Relaxed structures from a DFT study of GaMe3 adsorbed on amorphous Ta2O5 with 4.7 OH per nm²

They can include metastable forms and reference structures, such as a clean host or a free molecule. Learned potentials proposed many of the starting structures, and made any amorphous part.

A slab (C3GaH21O66Ta24), relaxed in r2SCAN+rVV10 with the first 49 atoms held:
115
Lattice="11.1278 0 0 -0.443 11.4116 0 0 0 33" pbc="T T F"
H 3.724 9.519 5
H 2.882 7.387 5.176
O 2.842 9.295 5.318
O 2.924 6.495 5.567
H 0.595 9.244 5.573
H 1.855 0.684 6.546
O 0.745 9.534 6.479
H 6.773 5.905 6.679
O 9.882 7.999 6.74
O 7.698 6.181 6.752
O 4.599 10.291 6.785
O 2.536 0.328 7.125
O 4.84 5.154 7.054
Ta 2.679 9.712 7.248
Ta 3.183 6.081 7.387
O 7.596 0.341 7.471
O 9.711 10.951 7.577
H 5.228 4.593 7.747
O 1.61 5.16 7.701
O 10.525 2.332 7.774
O 10.202 5.142 7.752
Ta 9.133 6.652 7.841
O 3.209 7.957 7.753
Ta 5.841 0.005 8.033
O 1.934 2.64 7.963
Ta 10.502 9.309 8.037
O 4.866 1.625 8.154
Ta 9.224 1.087 8.33
Ta 0.371 3.85 8.551
O 7.918 2.576 8.663
O 1.227 9.525 8.707
Ta 3.028 1.444 8.814
O 8.508 8.423 8.819
O 3.427 10.754 8.916
O -0.254 7.551 9.128
O 3.652 5.793 9.381
O 8.093 5.995 9.474
O 5.946 4.169 9.618
O 5.814 10.594 9.649
Ta 7.89 4.029 9.814
O 9.86 3.814 9.904
O 9.649 0.663 10.041
O 5.704 8.032 9.97
O 10.435 9.963 10.014
O 1.763 1.004 10.234
O 3.557 2.826 10.165
O 1.224 3.877 10.188
Ta 7.494 7.897 10.373
O 2.809 8.551 10.393
Ta 4.327 4.609 10.547
Ta 0.818 8.436 10.54
Ta 4.373 9.524 10.619
Ta 0.248 -0.001 11.209
O 1.262 6.727 11.373
O 7.737 9.404 11.461
O 3.767 11.225 11.53
O -0.061 2.032 11.562
O 8 3.507 11.586
Ta 1.933 2.727 11.715
O 1.017 9.99 11.701
O 10.278 8.091 11.768
O 2.907 4.622 11.919
O 5.376 5.489 11.902
Ta 10.026 3.597 11.987
O 9.942 5.443 11.974
O 7.701 6.841 12.01
O 4.798 8.999 12.351
O 1.641 0.887 12.737
O 3.545 2.35 12.733
O 9.754 11.094 12.701
O 0.766 3.936 12.808
Ta 1.728 5.86 12.988
Ta 3.498 0.424 13.102
Ta 9.658 7.001 13.104
Ta 8.238 10.16 13.158
O 6.805 11.361 13.211
Ta 6.48 5.961 13.339
O 2.91 7.279 13.35
O 9.396 3.235 13.779
O 0.167 6.557 13.952
O 8.677 8.477 13.974
O 2.913 10.14 14.058
O 8.331 5.711 14.154
Ta 3.992 8.593 14.174
H 3.323 4.276 14.256
O 6.28 4.33 14.335
O 5.59 7.223 14.259
O 4.937 0.82 14.381
O 2.663 4.913 14.565
Ta 8.032 3.817 14.931
Ta 6.609 0.367 15.049
O 5.549 9.718 14.999
O 8.08 10.785 15.162
H 1.729 2.038 15.268
O 7.411 2.059 15.272
H 6.11 9.125 15.511
H 3.44 2.034 15.783
H -0.133 4.501 15.834
O 3.526 8.03 15.922
H 8.467 10.328 15.913
C 2.422 2.296 16.077
H 3.505 7.168 16.353
Ga 2.278 4.234 16.475
O 8.499 4.32 16.662
C 0.4 4.838 16.727
H 4.577 5.364 16.819
H 0.278 5.917 16.833
O 6.336 0.121 16.922
H 2.161 1.68 16.942
H 9.396 4.596 16.931
H 5.414 10.844 17.387
C 3.738 5.125 17.481
H 0.012 4.33 17.616
H 3.424 6.036 18
H 4.134 4.455 18.248

A slab (C3GaH21O66Ta24), relaxed in r2SCAN+rVV10 with the first 49 atoms held:
115
Lattice="11.1278 0 0 -0.443 11.4116 0 0 0 33" pbc="T T F"
H 3.724 9.519 5
H 2.882 7.387 5.176
O 2.842 9.295 5.318
O 2.924 6.495 5.567
H 0.595 9.244 5.573
H 1.855 0.684 6.546
O 0.745 9.534 6.479
H 6.773 5.905 6.679
O 9.882 7.999 6.74
O 7.698 6.181 6.752
O 4.599 10.291 6.785
O 2.536 0.328 7.125
O 4.84 5.154 7.054
Ta 2.679 9.712 7.248
Ta 3.183 6.081 7.387
O 7.596 0.341 7.471
O 9.711 10.951 7.577
H 5.228 4.593 7.747
O 1.61 5.16 7.701
O 10.525 2.332 7.774
O 10.202 5.142 7.752
Ta 9.133 6.652 7.841
O 3.209 7.957 7.753
Ta 5.841 0.005 8.033
O 1.934 2.64 7.963
Ta 10.502 9.309 8.037
O 4.866 1.625 8.154
Ta 9.224 1.087 8.33
Ta 0.371 3.85 8.551
O 7.918 2.576 8.663
O 1.227 9.525 8.707
Ta 3.028 1.444 8.814
O 8.508 8.423 8.819
O 3.427 10.754 8.916
O -0.254 7.551 9.128
O 3.652 5.793 9.381
O 8.093 5.995 9.474
O 5.946 4.169 9.618
O 5.814 10.594 9.649
Ta 7.89 4.029 9.814
O 9.86 3.814 9.904
O 9.649 0.663 10.041
O 5.704 8.032 9.97
O 10.435 9.963 10.014
O 1.763 1.004 10.234
O 3.557 2.826 10.165
O 1.224 3.877 10.188
Ta 7.494 7.897 10.373
O 2.809 8.551 10.393
Ta 0.806 8.439 10.545
Ta 4.326 4.61 10.55
Ta 4.372 9.522 10.611
Ta 0.236 0.003 11.214
O 1.233 6.753 11.403
O 7.727 9.406 11.456
O 3.734 11.169 11.547
O -0.052 2.043 11.556
O 8.007 3.51 11.591
Ta 1.954 2.711 11.713
O 10.223 8.093 11.731
O 0.997 9.986 11.715
O 5.372 5.505 11.885
Ta 10.023 3.59 11.996
O 2.92 4.593 11.955
O 9.977 5.428 11.98
O 7.696 6.821 11.993
O 4.848 8.996 12.349
O 3.584 2.264 12.644
O 1.611 0.877 12.745
O 9.729 11.111 12.698
O 0.799 3.917 12.861
Ta 1.698 5.814 12.989
Ta 3.452 0.375 13.116
Ta 9.64 7.007 13.089
O 2.991 7.2 13.232
Ta 8.225 10.149 13.154
O 6.755 11.299 13.223
Ta 6.486 5.939 13.326
O 9.399 3.207 13.782
O 0.138 6.629 13.925
O 8.651 8.47 13.971
O 2.883 10.047 14.025
O 8.328 5.679 14.133
Ta 3.999 8.528 14.091
O 6.268 4.301 14.302
O 5.647 7.224 14.263
O 4.886 0.745 14.406
O 2.395 5.291 14.815
Ta 8.002 3.78 14.911
Ta 6.567 0.32 15.06
H 1.504 1.968 15.089
H 3.275 2.264 15.11
O 5.472 9.668 15.074
O 7.377 2.016 15.216
H 2.821 6.064 15.238
O 8.039 10.745 15.167
H 6.154 9.059 15.382
C 2.364 2.239 15.705
O 3.455 7.779 15.801
H 10.879 4.446 15.885
H 8.439 10.299 15.918
H 2.484 1.495 16.496
Ga 2.141 4.058 16.453
H 3.922 7.506 16.593
O 8.378 4.283 16.662
O 6.35 0.128 16.95
C 0.246 4.511 16.858
H 4.474 5.038 16.934
H 9.282 4.459 16.991
H 0.115 5.516 17.265
H 5.478 10.833 17.433
H 10.964 3.764 17.545
C 3.587 4.854 17.549
H 3.269 5.796 18.006
H 3.895 4.19 18.36

A slab (C3GaH21O66Ta24), relaxed in r2SCAN+rVV10 with the first 49 atoms held:
115
Lattice="11.1278 0 0 -0.443 11.4116 0 0 0 33" pbc="T T F"
H 3.724 9.519 5
H 2.882 7.387 5.176
O 2.842 9.295 5.318
O 2.924 6.495 5.567
H 0.595 9.244 5.573
H 1.855 0.684 6.546
O 0.745 9.534 6.479
H 6.773 5.905 6.679
O 9.882 7.999 6.74
O 7.698 6.181 6.752
O 4.599 10.291 6.785
O 2.536 0.328 7.125
O 4.84 5.154 7.054
Ta 2.679 9.712 7.248
Ta 3.183 6.081 7.387
O 7.596 0.341 7.471
O 9.711 10.951 7.577
H 5.228 4.593 7.747
O 1.61 5.16 7.701
O 10.525 2.332 7.774
O 10.202 5.142 7.752
Ta 9.133 6.652 7.841
O 3.209 7.957 7.753
Ta 5.841 0.005 8.033
O 1.934 2.64 7.963
Ta 10.502 9.309 8.037
O 4.866 1.625 8.154
Ta 9.224 1.087 8.33
Ta 0.371 3.85 8.551
O 7.918 2.576 8.663
O 1.227 9.525 8.707
Ta 3.028 1.444 8.814
O 8.508 8.423 8.819
O 3.427 10.754 8.916
O -0.254 7.551 9.128
O 3.652 5.793 9.381
O 8.093 5.995 9.474
O 5.946 4.169 9.618
O 5.814 10.594 9.649
Ta 7.89 4.029 9.814
O 9.86 3.814 9.904
O 9.649 0.663 10.041
O 5.704 8.032 9.97
O 10.435 9.963 10.014
O 1.763 1.004 10.234
O 3.557 2.826 10.165
O 1.224 3.877 10.188
Ta 7.494 7.897 10.373
O 2.809 8.551 10.393
Ta 4.327 4.608 10.547
Ta 0.818 8.436 10.54
Ta 4.373 9.524 10.618
Ta 0.248 0 11.208
O 1.262 6.727 11.374
O 7.738 9.404 11.461
O 3.768 11.226 11.529
O -0.061 2.032 11.562
O 8 3.506 11.586
Ta 1.932 2.728 11.715
O 1.018 9.991 11.7
O 10.278 8.091 11.769
O 2.906 4.624 11.919
O 5.376 5.489 11.902
Ta 10.025 3.597 11.987
O 9.941 5.443 11.974
O 7.701 6.842 12.011
O 4.798 9 12.351
O 1.643 0.889 12.737
O 3.546 2.353 12.733
O 9.757 11.093 12.702
O 0.766 3.936 12.809
Ta 1.728 5.86 12.989
Ta 3.501 0.426 13.101
Ta 9.657 7.001 13.105
Ta 8.241 10.16 13.157
O 6.811 11.364 13.21
Ta 6.479 5.961 13.339
O 2.906 7.282 13.355
O 9.395 3.236 13.779
O 0.166 6.556 13.953
O 8.678 8.476 13.975
O 2.915 10.144 14.058
O 8.329 5.712 14.154
Ta 3.992 8.596 14.173
H 3.324 4.274 14.255
O 6.279 4.33 14.335
O 5.587 7.222 14.259
O 4.944 0.821 14.374
O 2.666 4.912 14.565
Ta 8.031 3.819 14.932
Ta 6.613 0.368 15.047
O 5.554 9.719 14.992
O 8.084 10.785 15.162
H 1.775 2.017 15.284
O 7.413 2.06 15.273
H 6.111 9.126 15.509
H 3.49 2.059 15.783
H -0.133 4.423 15.818
O 3.53 8.041 15.925
H 8.469 10.326 15.912
C 2.468 2.297 16.086
H 3.508 7.181 16.36
Ga 2.279 4.233 16.473
O 8.49 4.325 16.664
C 0.386 4.792 16.707
H 0.235 5.869 16.795
O 6.334 0.119 16.919
H 9.392 4.585 16.933
H 4.56 5.394 16.855
H 2.233 1.68 16.957
H 5.409 10.843 17.381
C 3.706 5.155 17.497
H 0.008 4.287 17.603
H 3.369 6.07 17.996
H 4.09 4.503 18.286

A slab (C3GaH21O66Ta24), relaxed in r2SCAN+rVV10 with the first 49 atoms held:
115
Lattice="11.1278 0 0 -0.443 11.4116 0 0 0 33" pbc="T T F"
H 3.724 9.519 5
H 2.882 7.387 5.176
O 2.842 9.295 5.318
O 2.924 6.495 5.567
H 0.595 9.244 5.573
H 1.855 0.684 6.546
O 0.745 9.534 6.479
H 6.773 5.905 6.679
O 9.882 7.999 6.74
O 7.698 6.181 6.752
O 4.599 10.291 6.785
O 2.536 0.328 7.125
O 4.84 5.154 7.054
Ta 2.679 9.712 7.248
Ta 3.183 6.081 7.387
O 7.596 0.341 7.471
O 9.711 10.951 7.577
H 5.228 4.593 7.747
O 1.61 5.16 7.701
O 10.525 2.332 7.774
O 10.202 5.142 7.752
Ta 9.133 6.652 7.841
O 3.209 7.957 7.753
Ta 5.841 0.005 8.033
O 1.934 2.64 7.963
Ta 10.502 9.309 8.037
O 4.866 1.625 8.154
Ta 9.224 1.087 8.33
Ta 0.371 3.85 8.551
O 7.918 2.576 8.663
O 1.227 9.525 8.707
Ta 3.028 1.444 8.814
O 8.508 8.423 8.819
O 3.427 10.754 8.916
O -0.254 7.551 9.128
O 3.652 5.793 9.381
O 8.093 5.995 9.474
O 5.946 4.169 9.618
O 5.814 10.594 9.649
Ta 7.89 4.029 9.814
O 9.86 3.814 9.904
O 9.649 0.663 10.041
O 5.704 8.032 9.97
O 10.435 9.963 10.014
O 1.763 1.004 10.234
O 3.557 2.826 10.165
O 1.224 3.877 10.188
Ta 7.494 7.897 10.373
O 2.809 8.551 10.393
Ta 0.807 8.425 10.55
Ta 4.33 4.614 10.55
Ta 4.362 9.532 10.633
Ta -0.2 11.403 11.212
O 1.227 6.756 11.402
O -0.041 2.036 11.541
O 7.716 9.407 11.455
O 8.013 3.52 11.591
O 3.708 11.148 11.632
Ta 1.955 2.71 11.701
O 10.21 8.102 11.729
O 0.985 9.969 11.734
O 2.929 4.587 11.947
O 5.38 5.501 11.893
Ta 10.049 3.593 11.972
O 9.974 5.433 11.986
O 7.701 6.811 11.996
O 4.826 8.975 12.359
O 1.627 0.876 12.711
O 3.591 2.285 12.692
O 9.725 11.114 12.693
O 0.806 3.915 12.835
Ta 1.756 5.832 13.013
Ta 9.663 7.008 13.09
Ta 3.455 0.433 13.194
O 3.08 7.153 13.21
Ta 8.231 10.136 13.153
O 6.75 11.277 13.246
Ta 6.511 5.921 13.321
O 9.437 3.157 13.75
O 0.166 6.645 13.915
O 8.627 8.45 13.957
O 8.356 5.661 14.152
Ta 4.068 8.476 14.152
O 2.936 10.053 14.162
O 6.316 4.257 14.261
O 5.69 7.208 14.284
O 4.933 0.776 14.474
H -0.186 9.866 14.673
O 2.368 5.256 14.805
Ta 8.059 3.761 14.873
H 2.762 1.956 15.006
Ta 6.614 0.312 15.091
H 1.073 1.434 15.106
O 5.486 9.656 15.141
O 8.078 10.735 15.164
O 7.443 2.016 15.25
H 1.931 4.549 15.287
C 2.078 1.244 15.484
H 6.145 9.076 15.54
H 3.007 6.807 15.733
C 0.222 9.663 15.664
O 3.384 7.71 15.752
H 0.374 8.589 15.773
H 8.525 10.275 15.88
Ga 1.886 10.668 15.896
H 10.627 9.987 16.421
H 2.127 1.558 16.535
O 8.585 4.238 16.621
O 6.471 0.132 16.989
H 3.821 9.678 17.292
H 8.533 3.686 17.405
C 3.048 10.426 17.469
H 5.44 10.945 17.462
H 3.489 11.377 17.774
H 2.439 10.058 18.299

The free adsorbate (C3GaH9), relaxed in r2SCAN+rVV10:
13
C3GaH9
Ga 0.003 0 -0.01
C 0.343 -1.801 -0.705
H -0.165 -1.962 -1.657
H -0.062 -2.538 -0.005
H 1.405 -2.012 -0.831
C 1.467 1.048 0.767
H 2.167 0.417 1.316
H 1.113 1.842 1.424
H 2.033 1.519 -0.042
C -1.805 0.753 -0.072
H -2.47 0.209 -0.743
H -2.243 0.721 0.93
H -1.786 1.803 -0.371
